We ran hybrid DFT (HSE06) on AgCdPS<sub>4</sub> (I-4) and found that its density is 3.622 g/cm³, its mean distance to the nearest neighbour is 2.189 Å, its lattice constant a is 6.039 Å, its lattice constant c is 9.541 Å and its mean distance from the Ag site to its 4 nearest neighbours is 2.556 Å.

We ran DFT (r2SCAN) on Co3Al2Si (P4/mmm) (spins ferromagnetic) and found that its volume is 11.1 Å³ per atom.